First-principles data

r2SCAN gives an isolated sheet of Nb₂MoS₆ a formation enthalpy of -1.11 eV per atom.
SG4 predicts that the (110) surface of Ni4ZnAl3 (P4/mmm) (4.0 Å film) has a work function φ of 4.61 eV.
BEEF-vdW predicts that Ti₁₂ZnGa₃ (P4/mmm) has a DOS near EF (about ±0.4 eV) of 1.171 states/eV per atom.
r2SCAN gives MgPt₆Pd (Fm-3m) a DOS near EF (about ±0.4 eV) of 0.942 states/eV per atom.
HISS+SOC predicts that Li₄CaSb₂ (10-11) (R-3m) (film 7.9 angstroms in thickness) has an IP of 2.84 eV.
r2SCAN+rVV10+SOC gives a Hf-for-Zr substitution (8-fold site) in Zr₅Pt₃ (P6₃/mcm) (1-in-20 replacement) (remark: doubtful: it includes the strain energy of another functional's geometry) a substitution energy E_sub of -0.03 eV.
PBEsol+D3(BJ) gives a sheet of Te2As2Se (R-3m) (3 layers) an IP of 4.77 eV.
PBEsol predicts that Li4Ba4BiSb3 (I4mm) has a mean atomic volume of 30.3 A^3/atom.
PBEsol predicts that C substituting for N in Y2NO (R-3m) (1 in 7) has a substitution energy E_sub of 2.46 eV.
GW (G0W0@r2SCAN) predicts that Cd2Si2AsP3 (C2) has a theoretical Eg of 1.89 eV.
GAM predicts that Y₆P₅As (010) (C2/m) (film 17.9 angstroms in thickness) has a DOS near EF (about ±0.2 eV) of 0.174 states/eV per atom.
HSE06 gives BaCuBi (11-20) (P-6m2) (film 4.6 angstroms in thickness) a theoretical Eg of 0.95 eV.
r2SCAN predicts that ZnO (100) (Pbca) (film 8.2 angstroms in thickness) has a surface energy σ of 0.72 J m⁻².
HSE06 gives BiAlTe₃ (110) (P2₁/m) (film 11.1 angstroms in thickness) a theoretical Eg^dir of 1.774 eV.
HSE06+D3 gives InSbSe (Pm) a theoretical Eg of 1.41 eV.
HSE06 gives the (110) surface of Zr2TaRh (P4/mmm) (4.6 Å film) a theoretical Eg of 0.00 eV.
r2SCAN gives Ni substituting for Rh (14-fold site) in Mg5Rh4Bi (P4/mmm) (1 in 16) an a of 3.187 Å, a cell length c of 16.58 Å, a mean dopant-site bond length (CN = 14) of 2.875 Å and a volume change per atom of -0.206 %.
r2SCAN gives a N-for-C substitution in Ti₂AlC MAX phase (1-in-8 replacement) a substitution energy E_sub of -2.03 eV.
PBEsol+DMFT gives Pt substituting for Ru (site 4 of 4) in Ru7Ni3 (P-6m2) (14.3% Pt) a largest long-lived d-shell local moment in the paramagnetic state of 0.354 Bohr magnetons and a largest unscreened (instantaneous) d-shell local moment of 1.588 Bohr magnetons.
PBEsol predicts that a neutral Si-site vacancy in BaGa₃Si (I4mm) (periodic cell with 45 atoms) has a DOS near EF (about ±0.4 eV) of 0.302 states/eV per atom.
r2SCAN gives a vanadium-for-Nb substitution in NbMoB₂ (Amm2) (1-in-7 replacement) a substitution energy E_sub of 0.09 eV.
r2SCAN predicts that a Ti-for-Mn substitution (next to 8 Al and 4 Mn) in Mn₅Al₈ (R3m) (1-in-10 replacement) (remark: doubtful) has a substitution energy E_sub of -0.44 eV.
r2SCAN gives WPd₇Pt (Imm2) a calculated density of 13.86 g cm⁻³, an average nearest-neighbor distance ⟨dNN⟩ of 2.689 Å, an a of 3.930 Å, a b of 8.272 Å, a cell length c of 8.284 Å and an avg. distance from Pt to its 12 NNs of 2.783 Å.
HSE03 gives Ca₂CdSb₂ (110) (Pnma) (film 7.7 angstroms in thickness) a conduction band minimum below the vacuum level of 3.29 eV.